Calculated properties

We ran DFT-r2SCAN on Ba3CaPd2O6 in C2 and found that its ΔE_f is -2.24 eV per atom. We ran MACE-MPA-0 (machine-learned potential) on CaCo2Sb2 in I4/mmm and found that its ΔE_f is -0.31 eV per atom. When a sheet of InGaSSe in Cm (1 layer) is calculated with r²SCAN+D3(BJ), the ΔE_f is -0.57 eV per atom. We ran DFT-HSE06 on monoclinic Rh3Ir7 in C2/m (remark: doubtful: it includes the strain energy of another functional's geometry) and found that its ΔE_f is -0.01 eV per atom. When trigonal Rh7Ir2 in P-31m is calculated with DFT-r2SCAN, the ΔE_f is -0.01 eV per atom. When Zr6AlGa2N3 in C2/m is calculated with DFT-r2SCAN, the ΔE_f is -1.20 eV per atom. We ran DFT-r2SCAN on monoclinic Al2Fe2La2C in C2/m and found that its ΔE_f is -0.19 eV per atom. When Cu3TaSSe3 in R3m is calculated with AM05 (remark: doubtful: it includes the strain energy of another functional's geometry), the ΔE_f is -0.50 eV per atom. We ran DFT (LDA) on orthorhombic cesium tin fluoride in Pnma (remark: doubtful: it includes the strain energy of another functional's geometry) and found that its ΔE_f is -2.63 eV per atom. We ran DFT-PBEsol on Mn4CoNi15 in P4/mmm and found that its ΔE_f is -0.07 eV per atom. We ran DFT-PBEsol on tetragonal Bi2NiRuTi2 in I-42d and found that its ΔE_f is -0.31 eV per atom. We ran DFT (LDA) on triclinic ordered V2Al2.5Ga0.5 in P-1 (remark: doubtful: it includes the strain energy of another functional's geometry) and found that its ΔE_f is -0.22 eV per atom.